Compound; Symmetry; Case; Theory; Frequency below which heat is carried in 100 nm grains (50%) [cm-1]; Frequency below which heat is carried in 100 nm grains (90%) [cm-1]
Zn₄BeS₅; I4̄m2; calculated at 300 K; r2SCAN; 76; 166